Calculations on the CHCHCCH2O/Ru(10-11) adsorption system with optB88-vdW//rev-vdW-DF2 (remark: the same calculation in rev-vdW-DF2 missed its lab check) yield an E_f [CH4(g)/H2O(g)/H2(g) reference] of 2.75 eV. Calculations on one H adatom on unsupported puckered single-layer SnSe with r²SCAN+rVV10 (remark: not checked against measurements) yield a binding energy of the free neutral atom to the sheet (positive if bound) of 1.17 eV.